Relaxed structures from a DFT study of the etch step (*Si)3SiF + Br(g) → (*Si)2SiBrF + *Si• (Br• breaking the Si-Si back bond) on Si(111), with one F on each top Si atom

They can include metastable forms and reference structures, such as a clean host or a free molecule. Learned potentials proposed many of the starting structures, and made any amorphous part.

A slab (BrF9H9Si54, net moment 1 μB), relaxed in r2SCAN+rVV10 with the first 27 atoms held:
73
Lattice="11.531 0 0 -5.7655 9.9861 0 0 0 25" pbc="T T F"
H 1.922 1.11 6
H 5.765 1.11 6
H 9.609 1.11 6
H 0 4.438 6
H 3.844 4.438 6
H 7.687 4.438 6
H -1.922 7.767 6
H 1.922 7.767 6
H 5.766 7.767 6
Si 1.922 1.11 7.495
Si 5.765 1.11 7.495
Si 9.609 1.11 7.495
Si 0 4.438 7.495
Si 3.844 4.438 7.495
Si 7.687 4.438 7.495
Si -1.922 7.767 7.495
Si 1.922 7.767 7.495
Si 5.766 7.767 7.495
Si 0 0 8.28
Si 3.844 0 8.28
Si 7.687 0 8.28
Si -1.922 3.329 8.28
Si 1.922 3.329 8.28
Si 5.766 3.329 8.28
Si -3.844 6.657 8.28
Si 0 6.657 8.28
Si 3.844 6.657 8.28
Si 0.001 0 10.629
Si 3.842 0.007 10.631
Si 7.689 0 10.627
Si -1.921 3.328 10.628
Si 1.927 3.323 10.631
Si 5.763 3.327 10.631
Si -3.843 6.658 10.628
Si -0.005 6.655 10.621
Si 3.845 6.658 10.627
Si 0.002 2.219 11.415
Si 3.847 2.221 11.445
Si 7.688 2.219 11.414
Si -1.922 5.546 11.414
Si 1.919 5.548 11.397
Si 5.767 5.547 11.411
Si -3.843 8.877 11.416
Si -0.001 8.873 11.397
Si 3.845 8.876 11.416
Si 1.912 5.552 13.743
Si -0.001 8.867 13.743
Si 0.003 2.219 13.771
Si 3.855 2.225 13.818
Si 7.689 2.219 13.768
Si -1.926 5.545 13.769
Si 5.768 5.549 13.765
Si -3.842 8.879 13.772
Si 3.845 8.876 13.772
Si 1.923 1.11 14.541
Si 5.784 1.084 14.527
Si 9.611 1.11 14.529
Si 0.001 4.439 14.522
Si 7.685 4.437 14.53
Si 3.832 4.467 14.524
Si -1.919 7.765 14.522
Si 1.919 7.765 14.515
Si 5.768 7.766 14.527
F 5.849 0.978 16.125
F 1.899 1.096 16.142
F 9.605 1.112 16.131
F 0.018 4.445 16.124
F 7.688 4.441 16.132
F 3.779 4.581 16.122
F -1.905 7.773 16.125
F 1.906 7.757 16.117
F 5.768 7.754 16.13
Br 4.831 2.784 18.454

A slab (BrF9H9Si54, net moment 1 μB), relaxed in r2SCAN+rVV10 with the first 27 atoms held:
73
Lattice="11.531 0 0 -5.7655 9.9861 0 0 0 25" pbc="T T F"
H 1.922 1.11 6
H 5.765 1.11 6
H 9.609 1.11 6
H 0 4.438 6
H 3.844 4.438 6
H 7.687 4.438 6
H -1.922 7.767 6
H 1.922 7.767 6
H 5.766 7.767 6
Si 1.922 1.11 7.495
Si 5.765 1.11 7.495
Si 9.609 1.11 7.495
Si 0 4.438 7.495
Si 3.844 4.438 7.495
Si 7.687 4.438 7.495
Si -1.922 7.767 7.495
Si 1.922 7.767 7.495
Si 5.766 7.767 7.495
Si 0 0 8.28
Si 3.844 0 8.28
Si 7.687 0 8.28
Si -1.922 3.329 8.28
Si 1.922 3.329 8.28
Si 5.766 3.329 8.28
Si -3.844 6.657 8.28
Si 0 6.657 8.28
Si 3.844 6.657 8.28
Si 0.001 0 10.629
Si 3.844 0.001 10.629
Si 7.688 0 10.628
Si -1.921 3.328 10.628
Si 1.923 3.327 10.628
Si 5.766 3.329 10.63
Si -3.845 6.657 10.629
Si -0.001 6.658 10.624
Si 3.846 6.658 10.628
Si 0.001 2.218 11.415
Si 3.845 2.219 11.418
Si 7.688 2.219 11.415
Si -1.92 5.548 11.41
Si 1.922 5.548 11.404
Si 5.766 5.546 11.42
Si -3.843 8.876 11.416
Si 0.001 8.876 11.41
Si 3.845 8.876 11.415
Si 0 2.218 13.771
Si 3.846 2.218 13.776
Si 7.688 2.219 13.771
Si -1.919 5.549 13.762
Si 5.768 5.546 13.779
Si 1.918 5.55 13.754
Si -3.843 8.876 13.772
Si 0 8.874 13.764
Si 3.845 8.877 13.77
Si 1.922 1.109 14.531
Si 5.769 1.104 14.528
Si 9.609 1.109 14.531
Si 0.002 4.439 14.522
Si 3.835 4.443 14.517
Si 7.696 4.438 14.528
Si -1.92 7.766 14.526
Si 1.923 7.765 14.523
Si 5.766 7.767 14.531
F 1.922 1.112 16.133
F 5.774 1.075 16.128
F 9.605 1.112 16.133
F 0.01 4.445 16.124
F 7.728 4.448 16.128
F 3.789 4.466 16.125
F -1.916 7.762 16.128
F 1.923 7.755 16.125
F 5.764 7.769 16.133
Br 5.29 3.63 18.529

A slab (BrF9H9Si54, net moment 1 μB), relaxed in r2SCAN+rVV10 with the first 27 atoms held:
73
Lattice="11.531 0 0 -5.7655 9.9861 0 0 0 25" pbc="T T F"
H 1.922 1.11 6
H 5.766 1.11 6
H 9.609 1.11 6
H 0 4.438 6
H 3.844 4.438 6
H 7.687 4.438 6
H -1.922 7.767 6
H 1.922 7.767 6
H 5.766 7.767 6
Si 1.922 1.11 7.495
Si 5.766 1.11 7.495
Si 9.609 1.11 7.495
Si 0 4.438 7.495
Si 3.844 4.438 7.495
Si 7.687 4.438 7.495
Si -1.922 7.767 7.495
Si 1.922 7.767 7.495
Si 5.766 7.767 7.495
Si 0 0 8.28
Si 3.844 0 8.28
Si 7.687 0 8.28
Si -1.922 3.329 8.28
Si 1.922 3.329 8.28
Si 5.766 3.329 8.28
Si -3.844 6.658 8.28
Si 0 6.658 8.28
Si 3.844 6.658 8.28
Si 3.84 0.014 10.634
Si 7.695 0.005 10.627
Si 1.925 3.331 10.63
Si 5.77 3.326 10.64
Si 9.609 3.319 10.627
Si 0.005 6.655 10.606
Si 3.843 6.654 10.63
Si 7.674 6.654 10.633
Si -5.762 9.985 10.629
Si 0.006 2.217 11.415
Si 3.845 2.236 11.448
Si 7.69 2.218 11.441
Si -1.915 5.549 11.369
Si 1.924 5.547 11.416
Si 5.752 5.539 11.448
Si -3.84 8.875 11.417
Si 0.003 8.87 11.369
Si 3.849 8.873 11.415
Si -1.871 5.546 13.698
Si 0.027 8.833 13.699
Si 0.005 2.207 13.77
Si 3.839 2.189 13.815
Si 7.677 2.225 13.807
Si 1.947 5.533 13.762
Si 5.789 5.567 13.815
Si -3.821 8.864 13.774
Si 3.857 8.879 13.77
Si 5.778 1.029 14.523
Si 9.609 1.11 14.535
Si 0.028 4.428 14.508
Si 7.764 4.468 14.523
Si -1.884 7.745 14.497
Si 1.945 7.748 14.508
Si 1.914 1.09 14.551
Si 5.779 7.784 14.551
Si 4.359 4.141 15.026
F 5.474 3.497 16.019
F 5.776 0.838 16.112
F 9.632 1.097 16.137
F -0.101 4.449 16.105
F 7.928 4.566 16.112
F -1.86 7.731 16.098
F 1.864 7.849 16.106
F 1.896 1.084 16.154
F 5.775 7.803 16.154
Br 3.019 4.913 16.637
